Computed values

## MnCuSe2 (P-4m2)
r2SCAN+rVV10 results
magnetic moment: 1.0 μ_B/atom

## iron cobalt germanide (FeCoGe4) (Cmmm, #65)
DFT-PBEsol results
magnetic moment: 0.1 μ_B/atom

## chromium indium boride (Cr2InB) (P6_3/mmc, #194)
DFT (r2SCAN) results
magnetic moment: 0.7 μ_B/atom

## Co1 Cu2 S4 Si1 (Pc, #7)
r2SCAN+rVV10 results
remark: not the ground state
magnetic moment: 0.4 μ_B/atom

## Mg2MnHgTe4 (P3m1), on the lattice of Mg2CdHgTe4
hybrid DFT (HSE06) results
magnetic moment: 0.6 μ_B/atom

## barium manganese germanide (BaMnGe) (P4/nmm, #129)
DFT-PBEsol results
remark: doubtful: it relaxed to a cell whose proportions differ from the given one's by over 8%
magnetic moment: 0.8 μ_B/atom

## CuC4N2H4Cl2 (C2/m, #12), at 1.5 GPa
r2SCANh results
magnetic moment: 0.1 μ_B/atom

## Au-Ni-Ga compound Au2NiGa (P4/mmm, #123), on the lattice of Ir2NiGa
OFR2 results
magnetic moment: 0.0 μ_B/atom

## Nb-Ir-Ti-Al compound NbIrTiAl (F-43m, #216), on the lattice of NbIrCuAl
DFT (r2SCAN) results
magnetic moment: 0.7 μ_B/atom

## strontium iridium rhodium oxide (SrIrRhO6) (P312, #149)
AM05 results
magnetic moment: 0.1 μ_B/atom

## Ba1 La1 O6 Ru1 Sr1 (R3, #146)
DFT (r2SCAN) results
remark: not the ground state
magnetic moment: 0.3 μ_B/atom

## Fe-Pd compound Fe7Pd (Im-3m, #229)
DFT (LDA) results
magnetic moment: 2.3 μ_B/atom

## lanthanum cobalt silicide (LaCoSi2) (Cmcm, #63)
DFT (r2SCAN) results
magnetic moment: 0.2 μ_B/atom

## VFeSb (P63/mmc)
hybrid DFT (HSE06) results
remark: doubtful
magnetic moment: 1.3 μ_B/atom

## cesium iron fluoride (CsFeF6) (R-3m, #166), on the lattice of FrFeF6
hybrid DFT (HSE06) results
magnetic moment: 0.4 μ_B/atom

## Fe-Mo-Mn compound FeMo2Mn (F-43m, #216)
AM05 results
magnetic moment: 0.8 μ_B/atom